Computed values

[PBEsol+SOC] LaAc (P4/mmm): average DOS within approximately ±0.4 eV of the Fermi level = 1.714 states/eV per atom
[PBE] ThCr2Si2-type BaRu2As2 (I4/mmm), Si substituting for As, 10% Si: average DOS within approximately ±0.4 eV of the Fermi level = 0.386 states/eV per atom
[SCAN] PtNi2Al3 (Cmmm), Ga substituting for Al (14-fold site), 16.7% Ga: average DOS within approximately ±0.4 eV of the Fermi level = 0.371 states/eV per atom
[PBE] α-elemental tantalum, Mn substitutional, doped with 12.5% manganese: average DOS within approximately ±0.4 eV of the Fermi level = 1.187 states/eV per atom
[LDA] Cu3Sn (P63/mmc), Co substituting for Cu, 16.7% Co: average DOS within approximately ±0.4 eV of the Fermi level = 0.530 states/eV per atom
[PBEsol] magnetite (triiron tetraoxide), Ni-for-Fe substitution (4-fold site), 1 in every 12 substituted: average DOS within approximately ±0.4 eV of the Fermi level = 0.660 states/eV per atom, spin polarization P close to the Fermi level = -27.27 %, net spin magnetization integrated over the cell = 17.79 μ_B, maximum site-projected spin moment = 3.427 μ_B
[LDA] Ir2NbVO8 (Pmmm), Cl substituting for O (next to 1 Ir and 2 Nb), 1 in 16: average DOS within approximately ±0.4 eV of the Fermi level = 0.446 states/eV per atom, spin polarization P close to the Fermi level = 23.49 %, net spin magnetization integrated over the cell = 1.231 μ_B, maximum site-projected spin moment = 0.749 μ_B
[LDA] Ni2ScSi2 (I4/mmm) (remark: doubtful: the average over energy may be far from the value at the Fermi level itself, and can even change the other way): average DOS within approximately ±0.4 eV of the Fermi level = 0.644 states/eV per atom
[PBE] FeMnIn2O6 (P-6m2), Cl-for-O substitution (next to 1 Fe and 3 In), doped with 16.7% chlorine (remark: not the ground state; doubtful): average DOS within approximately ±0.4 eV of the Fermi level = 0.404 states/eV per atom, spin polarization P close to the Fermi level = -14.89 %
[RPBE] FeTa (Pm-3m): average DOS within approximately ±0.4 eV of the Fermi level = 0.812 states/eV per atom, spin polarization P close to the Fermi level = 56.33 %, maximum site-projected spin moment = 1.267 μ_B, ΔE_mix vs. Im-3m Ta and Im-3m Fe = -156.7 meV atom⁻¹
[BLYP] tetragonal rutile vanadium(IV) oxide: average DOS within approximately ±0.4 eV of the Fermi level = 0.514 states/eV per atom, spin polarization P close to the Fermi level = 82.95 %, maximum site-projected spin moment = 1.014 μ_B
[PBEsol] Mo3W3Nb (R3m), neutral Nb vacancy, periodic cell with 28 atoms: average DOS within approximately ±0.4 eV of the Fermi level = 0.550 states/eV per atom